Simulation summary

With DFT (PBEsol), we obtain for Ge2MoSi4W2 (space group No. 107) a DOS within ~0.2 eV of EF of 0.126 states/eV per atom, an isotropic shear modulus μ (Hill approximation) of 181.4 GPa, an E_VRH of 424.2 GPa, a c11 of 406.2 GPa, a c12 of 120.4 GPa and a c13 of 97.15 GPa.
Calculations on an As2BaSc2(101) slab (space group No. 139) (slab thickness = 4.2 Å) with SCAN+rVV10 yield a DOS within ~0.2 eV of EF of 1.444 states/eV per atom.
Calculations on Ga4Ni3Sr3 (space group No. 160) with HSE06 hybrid DFT yield a DOS within ~0.2 eV of EF of 0.189 states/eV per atom.
With r2SCAN meta-GGA, we obtain for the (110) surface of TiTaMo2 (space group P4mm) (8.9 Å film) a DOS within ~0.2 eV of EF of 0.933 states/eV per atom.
Calculations on the (010) surface of Hf2NbVN4 (space group Cm) (7.8 Å film) with DFT (PBEsol) yield a DOS within ~0.2 eV of EF of 0.474 states/eV per atom.
Calculations on a Mn5Nb4V(110) slab (space group No. 123) (slab thickness = 4.2 Å) with r2SCAN meta-GGA (remark: doubtful) yield a DOS within ~0.2 eV of EF of 0.840 states/eV per atom, a spin polarization near the Fermi level of -22.70 % and a maximum site-projected spin moment of 3.191 μ_B.
Calculations on a triiron boride(010) slab (space group No. 62) (slab thickness = 13.0 Å) with DFT (PBEsol) yield a DOS within ~0.2 eV of EF of 0.875 states/eV per atom, a spin polarization near the Fermi level of -10.29 % and a maximum site-projected spin moment of 2.471 μ_B.
Calculations on a PPtY(11-20) slab (space group No. 187) (slab thickness = 10.2 Å) with r2SCAN meta-GGA yield a DOS within ~0.2 eV of EF of 0.305 states/eV per atom.
Calculations on CaZn2Bi2 (space group P-3m1) with vdW-DF3-opt2 yield a DOS within ~0.2 eV of EF of 0.077 states/eV per atom.
With HSE06 hybrid DFT, we obtain for the (100) surface of Nb4WSi3 (space group I4/mcm) (9.9 Å film) a DOS within ~0.2 eV of EF of 0.535 states/eV per atom.
Calculations on Ir5TaW4 (space group No. 123) with r2SCAN meta-GGA yield a DOS within ~0.2 eV of EF of 0.489 states/eV per atom.
Calculations on a (110) thin film of AuSc (~14 Å thick, outermost Sc replaced by Li) with DFT (PBEsol) yield a DOS within ~0.2 eV of EF of 0.608 states/eV per atom.
Calculations on an AsHf2P(11-20) slab (space group No. 194) (slab thickness = 3.7 Å) with r2SCAN meta-GGA yield a DOS within ~0.2 eV of EF of 0.453 states/eV per atom.
Calculations on an Au3CuMg4(11-20) slab (space group No. 166) (slab thickness = 9.1 Å) with r2SCAN meta-GGA yield a DOS within ~0.2 eV of EF of 0.353 states/eV per atom.
Calculations on a (110) thin film of Co2Pt (~7 Å slab cut parallel to {100} of the cubic parent structure, with Rh occupying the outermost Co sites) with AM05 yield a DOS within ~0.2 eV of EF of 1.514 states/eV per atom, a spin polarization near the Fermi level of -13.60 % and a maximum site-projected spin moment of 1.758 μ_B.
With r2SCAN meta-GGA, we obtain for a Ni3Sc2Y(110) slab (space group No. 123) (slab thickness = 9.0 Å) a DOS within ~0.2 eV of EF of 0.610 states/eV per atom.
With DFT-LDA, we obtain for PTeY2 (space group No. 166) a DOS within ~0.2 eV of EF of 0.381 states/eV per atom and a mean magnitude of the group velocity on the Fermi surface of 5.814 10⁵ m/s.
With r2SCAN meta-GGA, we obtain for BaNi3 (space group No. 166) a DOS within ~0.2 eV of EF of 0.867 states/eV per atom and a mean magnitude of the group velocity on the Fermi surface of 3.000 10⁵ m/s.
Calculations on an AuHf(001) slab (space group No. 129) (slab thickness = 18.8 Å) with DFT (PBEsol) yield a DOS within ~0.2 eV of EF of 0.588 states/eV per atom.
Calculations on a La2Pd6Sn(10-11) slab (space group No. 164) (slab thickness = 7.7 Å) with r2SCAN+D3(BJ)-ATM yield a DOS within ~0.2 eV of EF of 0.436 states/eV per atom.
Calculations on the (100) surface of Au3SnSb2 (space group I4/mmm) (6.0 Å film) with DFT (PBEsol) yield a DOS within ~0.2 eV of EF of 0.486 states/eV per atom.
With rev-vdW-DF2, we obtain for PtRh2 (space group No. 139) a DOS within ~0.2 eV of EF of 1.560 states/eV per atom and a mean magnitude of the group velocity on the Fermi surface of 4.306 10⁵ m/s.
Calculations on a HfNi2Ti(11-20) slab (space group No. 166) (slab thickness = 6.2 Å) with MGGAC yield a DOS within ~0.2 eV of EF of 0.980 states/eV per atom.
With DFT (PBEsol), we obtain for a Ni2Si2Sm(100) slab (space group No. 139) (slab thickness = 7.9 Å) a DOS within ~0.2 eV of EF of 2.162 states/eV per atom, a spin polarization near the Fermi level of 77.11 % and a maximum site-projected spin moment of 5.647 μ_B.
Calculations on an AgBaMg2Si(100) slab (space group No. 107) (slab thickness = 6.8 Å) with DFT-LDA yield a DOS within ~0.2 eV of EF of 0.644 states/eV per atom.
Calculations on a Bi2La6Zn(10-10) slab (space group No. 189) (slab thickness = 22.4 Å) with r2SCAN meta-GGA yield a DOS within ~0.2 eV of EF of 1.449 states/eV per atom.
Calculations on a (10-10) thin film of GeNi6Zn2 (approximately 12 Å thick, indexed in the unit cell of the ordered structure) with HSE06 hybrid DFT yield a DOS within ~0.2 eV of EF of 0.484 states/eV per atom.
With HISS, we obtain for Al3CuNi (space group No. 160) a DOS within ~0.2 eV of EF of 0.274 states/eV per atom.
Calculations on a N5Zr4(100) slab (space group No. 87) (slab thickness = 3.6 Å) with MS0 yield a DOS within ~0.2 eV of EF of 0.174 states/eV per atom.
Calculations on the (010) surface of AgAl3 (space group Pmmn) (4.0 Å film) with optB88-vdW (remark: doubtful) yield a DOS within ~0.2 eV of EF of 0.554 states/eV per atom.
Calculations on an Ag2ScY3(110) slab (space group No. 123) (slab thickness = 5.0 Å) with HSE06 hybrid DFT yield a DOS within ~0.2 eV of EF of 0.846 states/eV per atom.
Calculations on a GaMg2(10-10) slab (space group No. 189) (slab thickness = 6.7 Å) with HSE06 hybrid DFT (remark: doubtful) yield a DOS within ~0.2 eV of EF of 0.218 states/eV per atom.